We ran rev-vdW-DF2 on Zr2BrCl3I4 (space group P1, no. 1) and found that its cell volume per atom is 34.9 Å³ per atom. When the (1 0 0) facet of CaBe2Ge2-type ThCo2P2 (6.0 Å slab) is calculated with DFT-HSE06, the computed energy band gap is 0.00 eV. When Se on the As site (Se_{As}) (site 3 of 7) in In6GaAs7 (space group Cm, no. 8) (1 in every 21 substituted) is calculated with MACE-MPA-0 (machine-learned potential), the energy of substitution is -0.29 eV. When S on the Se site (S_{Se}) (3-fold site) in a sheet of Bi2Se2Te (S doping level: 25%) is calculated with DFT-PBEsol (remark: doubtful), the ionization potential is 5.44 eV.